Calculated properties

Formula	Space group	Case	Functional	Formation energy per atom [eV per atom]	experimental value
InPtYb	No. 62	-	DFT (PBE)	-0.88	-
CoGeTe	No. 14	-	DFT (PBE)	-0.22	-
LuMg2InTe5	P3m1	-	r²SCAN+rVV10	-0.96	-
ZnSb2O6	No. 162	-	r²SCAN+rVV10	-1.59	-
IrZr	No. 63	spin-restricted	DFT (r2SCAN)	-0.94	-
CuNi4As2	No. 58	spin-restricted	DFT (r2SCAN)	-0.10	-
VCrCa2O6	No. 14	-	DFT (PBE)	-2.60	-
TbK7Te2	No. 166	-	r²SCAN+rVV10	-0.64	-
NO2	P21/m	-	r²SCAN+D4	-0.11	-
Co3O4	No. 43	-	r²SCAN+U	-1.07	Co3O4 (Fd-3m): formation enthalpy -891 kJ/mol (298 K)
CuFeO5P	No. 15	-	DFT (r2SCAN)	-1.77	-
Pt3Tl2Se4	No. 71	-	r²SCAN+rVV10	-0.39	-